First-principles data

CuNbO3(02-21) slab (R3c)
functional: r²SCAN+U
surface energy: 0.88 J/m2

Sr2LaSbO6 (P21/c), (10-1) surface
functional: r²SCAN
surface energy: 1.06 J/m2

Sb2SeCl(0001) slab (R-3m)
functional: r²SCAN+rVV10
surface energy: 0.14 J/m2

ScGe2(061) slab (Cmcm)
functional: r²SCAN
surface energy: 1.01 J/m2

Sr2Mg16In(010) slab (Cm)
functional: r²SCAN
surface energy: 0.73 J/m2

Y3ZrPd12(001) slab (P4/mmm)
functional: r²SCAN
surface energy: 1.61 J/m2

CsNdHgSe3(011) slab (Cmcm)
functional: r²SCAN
surface energy: 0.33 J/m2

Ca3UO6 (R-3), (11-20) surface, another cut
functional: r²SCAN+rVV10
surface energy: 1.25 J/m2

RbCOF3(011) slab (P21/c)
functional: r²SCAN+rVV10
surface energy: 0.27 J/m2

ZnGeAsP(012) slab (I212121)
functional: r²SCAN
surface energy: 0.82 J/m2

Mg7Tl2(2-1-12) slab (P-31m)
functional: r²SCAN
surface energy: 0.59 J/m2

CaCd7O8 (P-6m2), (10-12) surface
functional: r²SCAN
surface energy: 0.96 J/m2

ThOs2Si2(001) slab (I4/mmm)
functional: r²SCAN+rVV10
surface energy: 1.98 J/m2

BaTa2O6(110) slab (Pbam)
functional: r²SCAN
surface energy: 1.03 J/m2

ordered CuAlTe0.5Se1.5(101) slab (C2)
functional: r²SCAN+rVV10
surface energy: 0.61 J/m2

Mn(310) slab (Im-3m)
functional: r²SCAN
surface energy: 1.75 J/m2